First-principles data

With HSE06-D3(BJ)//r2SCAN+rVV10, we obtain for the reaction La(NH2)3* → La vacancy + La(NH2)3(g) at a top La atom (originally bonded to 8 Cl) on LaCl3(10-10) (1.96 nm² cell) (remark: not checked against measurements; a state may be metastable) a desorption energy (E$_{des}$) of the etch product of 5.22 eV.